Simulation summary

1. oxygen vacancy with incorporated nitrogen near the interface of amorphous SiO2 on amorphous InGaZnO4, model 2, 0.5 Å into the a-SiO2 from interface 2: DFT-r2SCAN (remark: one site in one model; shallow levels aren't counted; includes a wider rearrangement of the stack) stable charge with the Fermi level at the VBM of amorphous InGaZnO4 3 e, stable charge with the Fermi level at the CBM of amorphous InGaZnO4 -1 e